Computed values

According to HSE06, an extra carbon atom in an interstitial position near the (001) Si/SiO2 boundary (atomistic model 2) (1.3 Å on the Si side of interface 1, coordinated by 3 Si at charge +1 and by 3 Si at charge -2) (remark: one site in one model; shallow levels aren't counted) has a stable charge across the gap of Si of 0.00 e.
According to HISS, a Si dangling bond (backed by two Si and one O) with added NH2 near the interface of La-doped HfO2/SiO2 on Si(001) (at a depth of 0.4 Å in Si, measured from interface 4 between its lower (001) face and SiO2) (remark: one site in one model; shallow levels aren't counted; a lower structure may be missing; its depth differs with its charge) has a stable charge across the gap of Si of 0.00 e.